Within transition-state theory on r2SCAN+rVV10, the reaction O-H* + SiH2(NEt2)2 → O-SiH2(NEt2)* + HNEt2 (SiH2(NEt2)2 = bis(diethylamino)silane) at a full inhibitor layer of (dimethylamino)trimethylsilane (bound by SiMe3(NMe2) + H* → SiC3H9* + C2H7N; 2.8 per nm²), less one molecule per cell, on amorphous SiO2 with 4.1 OH per nm² (1.45 nm² cell, gas at 10 Pa) (remark: not checked against measurements; one patch of a glass that a learned potential made; the slab has a lower form; with estimated vibrations) is found to have a log10 of net reaction events per site per second at 150 °C, disregarding competing reactions of -2.9, a log10 of net reaction events per site per second at 250 °C, disregarding competing reactions of -3.1 and a log10 of net reaction events per site per second at 350 °C, disregarding competing reactions of -3.1.

Within transition-state theory on optB88-vdW//r2SCAN+rVV10, the reaction [C6H17N2Si]* + Mo(cht)(CO)3 → [C6H17N2Si]Mo(cht)(CO)2* + CO (Mo(cht)(CO)3 = tricarbonyl(cycloheptatriene)molybdenum) at a full inhibitor layer of bis(dimethylamino)dimethylsilane (bound by SiMe2(NMe2)2 → SiC6H17N2* + ½ H2; 2.0 per nm²) on clean Mo(110) (lateral cell area 1.54 nm², under 10 Pa of gas) (remark: not checked against measurements; an unconfirmed saddle; with estimated vibrations) is found to have a log10 of net reaction events per site per second at 150 °C, disregarding competing reactions of -14.7, a log10 of net reaction events per site per second at 250 °C, disregarding competing reactions of -12.6 and a log10 of net reaction events per site per second at 350 °C, disregarding competing reactions of -11.2.

Within transition-state theory on rev-vdW-DF2//r2SCAN+rVV10, the reaction [C6H4N3]* + MoCl5 → Cl* + [C6H4N3]MoCl4 at a full inhibitor layer of benzotriazole (bound by benzotriazole + OH* → C6H4N3* + H2O; 3.6 per nm²) on amorphous Al2O3 with 7.2 OH/nm² (lateral cell area 1.11 nm², under 10 Pa of gas) (remark: not checked against measurements; from a constrained structure, not a true saddle; one patch of a glass that a learned potential made; the slab has a lower form; with estimated vibrations) is found to have a log10 of net reaction events per site per second at 250 °C, disregarding competing reactions of -19.5, a log10 of net reaction events per site per second at 400 °C, disregarding competing reactions of -15.7 and a log10 of net reaction events per site per second at 550 °C, disregarding competing reactions of -13.3.

The reaction N-H* + Ru(EtCp)2 → N-Ru(EtCp)* + EtCpH (Ru(EtCp)2 = bis(ethylcyclopentadienyl)ruthenium) at a full inhibitor layer of trichloro(propyl)silane (bound by Si(nPr)Cl3 + H* → SiC3H7Cl2* + HCl; 2.6 per nm²), less one molecule per cell, on amorphous Si3N4 surface with 4.3 NH2 nm⁻² and 4.3 NH nm⁻² (lateral cell area 1.16 nm², under 10 Pa of gas) was studied in transition-state theory on optB88-vdW//r2SCAN+rVV10 (remark: not checked against measurements; its edge-sharing tetrahedra may be unusually reactive; one patch of a glass that a learned potential made; the slab has a lower form; with estimated vibrations), where its log10 of net reaction events per site per second at 150 °C, disregarding competing reactions equals -32.1, its log10 of net reaction events per site per second at 250 °C, disregarding competing reactions equals -26.2 and its log10 of net reaction events per site per second at 350 °C, disregarding competing reactions equals -22.2.

Within transition-state theory on rev-vdW-DF2//r2SCAN+rVV10, the reaction HfCl4 → HfCl3* + Cl* at a full inhibitor layer of ethanol (bound by EtOH → C2H5O* + ½ H2; 6.7 per nm²), less one molecule per cell, on clean W(110) (lateral cell area 1.48 nm², under 10 Pa of gas) (remark: not checked against measurements; from a constrained structure, not a true saddle; the inhibitors move aside, over an unknown barrier; the reference layer relaxed to a lower form; the top may be a constrained point on the way into the layer; with estimated vibrations) is found to have a log10 of net reaction events per site per second at 150 °C, disregarding competing reactions of -5.5, a log10 of net reaction events per site per second at 250 °C, disregarding competing reactions of -4.6 and a log10 of net reaction events per site per second at 350 °C, disregarding competing reactions of -4.8.

The reaction HfCpCl3 → C5H4Cl3Hf* + H* (by C-H scission; HfCpCl3 = trichloro(cyclopentadienyl)hafnium) at a full inhibitor layer of aniline (bound by aniline → C6H6N* + ½ H2; 1.9 per nm²) on clean Ru(0001) (lateral cell area 1.57 nm², under 10 Pa of gas) was studied in transition-state theory on optB88-vdW//r2SCAN+rVV10 (remark: not checked against measurements; assumes that the H is carried off; with estimated vibrations), where its log10 of net reaction events per site per second at 150 °C, disregarding competing reactions equals -0.3, its log10 of net reaction events per site per second at 250 °C, disregarding competing reactions equals 2.3 and its log10 of net reaction events per site per second at 350 °C, disregarding competing reactions equals 3.8.

The reaction C6H11O* + H* → C6H12O at a full inhibitor layer of 3-hexyne (bound by hexyne + H* → C6H11*; 2.5 per nm²) on amorphous HfO2 with 6.7 OH/nm² (1.19 nm² surface unit cell) was studied in transition-state theory on rev-vdW-DF2//r2SCAN+rVV10 (remark: r2SCAN+rVV10 missed its lab check on layers' densities and losses; one patch of a glass that a learned potential made), where its log10 of net reaction events per site per second at 150 °C, disregarding competing reactions equals 2.2, its log10 of net reaction events per site per second at 250 °C, disregarding competing reactions equals 5.4, its log10 of net reaction events per site per second at 350 °C, disregarding competing reactions equals 7.6 and its log10 of net reaction events per site per second at 450 °C, disregarding competing reactions equals 9.0.

The reaction Hf(NEtMe)4 → Hf(NEtMe)3* + NEtMe* (Hf(NEtMe)4 = tetrakis(ethylmethylamido)hafnium) at a full inhibitor layer of ethanol (bound by EtOH → C2H5O* + ½ H2; 4.7 per nm²) on clean Cu(111) (lateral cell area 1.48 nm², under 10 Pa of gas) was studied in transition-state theory on rev-vdW-DF2//r2SCAN+rVV10 (remark: not checked against measurements; a product has no bond to the surface, and might desorb; from a constrained structure, not a true saddle; includes a rearrangement of the surface; the inhibitors move aside, over an unknown barrier; with estimated vibrations), where its log10 of net reaction events per site per second at 150 °C, disregarding competing reactions equals -12.6, its log10 of net reaction events per site per second at 250 °C, disregarding competing reactions equals -11.3 and its log10 of net reaction events per site per second at 350 °C, disregarding competing reactions equals -11.0.

The reaction Ru(tmm)(CO)3 → Ru(tmm)(CO)2* + CO (Ru(tmm)(CO)3 = tricarbonyl(trimethylenemethane)ruthenium) at a full inhibitor layer of aniline (bound by aniline + OH* → C6H6N* + H2O; 3.9 per nm²), less one molecule per cell, on amorphous Ta2O5 with 4.7 OH/nm² (lateral cell area 1.27 nm², under 10 Pa of gas) was studied in transition-state theory on HSE06-D3(BJ)//r2SCAN+rVV10 (remark: not checked against measurements; one patch of a glass that a learned potential made; the slab has a lower form; with estimated vibrations), where its log10 of net reaction events per site per second at 150 °C, disregarding competing reactions equals -18.2, its log10 of net reaction events per site per second at 250 °C, disregarding competing reactions equals -14.9 and its log10 of net reaction events per site per second at 350 °C, disregarding competing reactions equals -12.6.

The reaction MoCl5 → MoCl4* + Cl* at a full inhibitor layer of 1,2,4-triazole (bound by triazole → C2H2N3* + ½ H2; 5.6 per nm²), less one molecule per cell, on TiN (100), bare (lateral cell area 1.78 nm², under 10 Pa of gas) was studied in transition-state theory on optB88-vdW//r2SCAN+rVV10 (remark: not checked against measurements; from a constrained structure, not a true saddle; the product can fall back, so it assumes a further step that takes 1 s; with estimated vibrations), where its log10 of net reaction events per site per second at 250 °C, disregarding competing reactions equals 4.1, its log10 of net reaction events per site per second at 400 °C, disregarding competing reactions equals 3.9 and its log10 of net reaction events per site per second at 550 °C, disregarding competing reactions equals 1.0.